C4H5BrN2S in Pca2_1
functional: r2SCAN+rVV10
elastic modulus c44: 10.6 GPa
elastic modulus c55: 1.1 GPa
elastic modulus c66: 0.1 GPa

Ca2Au2ZnIn3 in Cm
functional: r²SCAN
elastic modulus c44: 50.7 GPa
elastic modulus c55: 36.1 GPa
elastic modulus c66: 26.6 GPa
elastic modulus c15: -1.3 GPa
elastic modulus c25: 3.1 GPa
elastic modulus c35: -1.1 GPa

CuC3NH4I in P-1
functional: r2SCAN+rVV10
elastic modulus c45: 2.7 GPa
elastic modulus c46: 3.4 GPa
elastic modulus c56: -0.2 GPa

B3Ir2 in C2/m
functional: r²SCAN
elastic modulus c11: 407 GPa
elastic modulus c12: 154 GPa
elastic modulus c13: 174 GPa
elastic modulus c22: 343 GPa
elastic modulus c23: 223 GPa
elastic modulus c33: 334 GPa

Al2LaRh in Cmcm
functional: r²SCAN
elastic modulus c11: 170 GPa
elastic modulus c12: 57.8 GPa
elastic modulus c13: 80.3 GPa
elastic modulus c22: 84.4 GPa
elastic modulus c23: 53.8 GPa
elastic modulus c33: 127 GPa

Mo8Ru in I4/mmm
functional: r²SCAN
elastic modulus c11: 470 GPa
elastic modulus c12: 178 GPa
elastic modulus c13: 181 GPa
elastic modulus c33: 472 GPa
elastic modulus c44: 103 GPa
elastic modulus c66: 96.1 GPa

Ge4La2PdRh3 in P-4m2
functional: r²SCAN
remark: elastically unstable
elastic modulus c11: 189 GPa
elastic modulus c12: 81.6 GPa
elastic modulus c13: 120 GPa
elastic modulus c33: 180 GPa
elastic modulus c44: 53.2 GPa
elastic modulus c66: -1.7 GPa

BaNiP2O7 in P-1
functional: r2SCAN+U
elastic modulus c24: 6.2 GPa
elastic modulus c25: 6.5 GPa
elastic modulus c26: -3.1 GPa
elastic modulus c34: -0.1 GPa
elastic modulus c35: -5.1 GPa
elastic modulus c36: 4.5 GPa